* Si(110), with one H on each top Si atom, C atom (in C5H3F6O2; bonded to 3 F and C; one of 2 alike) of reacted hexafluoroacetylacetone (enol) (turned into C5H3F6O2 (with H from the slab, on Si)), coverage 0.80 per nm²: r2SCAN ΔSCF on r2SCAN+rVV10 geometries (remark: not checked against measurements; other products may be lower) core-level C 1s binding-energy shift (relative to C bonded to 3 F and C in gaseous Hhfac, a mean over 2 such atoms) -1.96 eV, initial-state part of the C 1s shift (relative to C bonded to 3 F and C in gaseous Hhfac, a mean over 2 such atoms) -0.64 eV, final-state (screening) part of the C 1s shift (relative to C bonded to 3 F and C in gaseous Hhfac, a mean over 2 such atoms) -1.32 eV
* a-InGaZnO (In:Ga:Zn = 1:1:4), O atom (neighbours Zn at 1.93 Å (which has 4 O), Zn at 2.04 Å (5 O), Zn at 2.05 Å (5 O), Zn at 2.14 Å (5 O); 2.7 Å from the defect) at interstitial H (charge -1; as H on metal; nearest metals Zn at 1.6 Å, Zn at 1.8 Å, Zn at 2.7 Å, Zn at 3.0 Å and Ga at 3.1 Å): LAK on r2SCAN geometries (remark: such values missed their lab check; a learned potential made the glass; usually not the lowest form at this charge) quadrupole coupling C_Q of ¹⁷O 2.67 MHz, field-gradient asymmetry η 0.73
* net deposition reaction ScI3 (g) + 5⁄4 Si2H6 (g) -> ScSi (s) + 3⁄2 SiI2 (g) + 15⁄4 H2 (g): ωB97M-V with measured sublimation enthalpies and rev-vdW-DF2's formation energy of the solid (remark: this method missed its lab check) reaction enthalpy at 298 K 1.77 eV
* a regular O atom near the interface of amorphous HfO2 on amorphous In2O3, 0.0 Å into the amorphous HfO2 from interface 1, total charge +1, reaction: O-H → H on another O, sought towards the channel's middle: HISS (remark: one path at one site in one model; the top is that of the reactants' approach, before the bond breaks; not checked against measurements) forward barrier 0.13 eV, reverse barrier 0.88 eV
* YAl3N4 (Cm), Pd on Al's site, an ordered alloy, on the 2a site with 4 N neighbours at a mean 1.95 Å: DD-RSH-CAM (remark: less sure for a partly filled d or f shell) transition level above valence band (-1/-2) 2.88 eV, transition level below conduction band (-1/-2) 1.38 eV, transition level above valence band (-2/-3) 3.88 eV, transition level below conduction band (-2/-3) 0.38 eV
* an As vacancy with added H near the interface of Al2O3 on cation-terminated In0.5Ga0.5As(001), 7.9 Å into the In0.5Ga0.5As from interface 1, the upper cation-terminated (001) face of In0.5Ga0.5As against Al2O3: TASK (remark: one site in one model; shallow levels aren't counted) stable charge across the gap of In0.5Ga0.5As 0.00 e
* freestanding (011)-oriented monoclinic Hf0.5Zr0.5O2 (P21/c) thin film with a thickness of 8 cation layers, 1 additional O incorporated as peroxide at each surface, cell area 38 Å², Hf and Zr on alternating atomic planes: one-shot HSE06 on r2SCAN+rVV10 orbitals and geometries (remark: not checked against measurements; the k-mesh can miss a band edge) electron affinity (from the bulk band edge, face with the higher vacuum level) 2.90 eV, electron affinity (from the bulk band edge, face with the lower vacuum level) 2.76 eV
* β-Si3N4(0001) with 6.0 NH2 and 6.0 NH per nm², reaction N-AlEt2* + NH3 + NH3 → N-AlEt(NH2)* + C2H6 + NH3 (co-reactant's ligand exchange; following N-H* + AlEt3 → N-AlEt2* + C2H6; the grafted Al is bonded to one N and two NH2 of the surface), 1.50 nm² cell: transition-state theory on r2SCAN+rVV10 (remark: this method missed its lab check on barriers; other bonds change too) log10 of the rate constant of crossing the barrier in s⁻¹ (from the adsorbed state, 100 °C) -3.2, log10 of the rate constant of crossing the barrier in s⁻¹ (from the adsorbed state, 200 °C) 0.1, log10 of the rate constant of crossing the barrier in s⁻¹ (from the adsorbed state, 300 °C) 2.2, log10 of the rate constant of crossing the barrier in s⁻¹ (from the adsorbed state, 400 °C) 3.7